First-principles data

transition-state theory on HSE06-D3(BJ)//r²SCAN+rVV10 run on α-cristobalite SiO2(101), θ(F) = 4.9 nm⁻², etch step (*O)2SiF2 + Cl(g) → (*O)SiClF2 + *O• (Cl• breaking the Si-O back bond, from the Si side; once the site has reacted with 1 HF), 1.63 nm² cell (remark: this method missed its lab check on barriers; semilocal DFT tends to lower or remove radicals' barriers) finished: log10 of the first-order rate constant in s⁻¹ for reaction of the adsorbed reactant at 25 °C = -15.2, log10 of the first-order rate constant in s⁻¹ for reaction of the adsorbed reactant at 250 °C = -3.4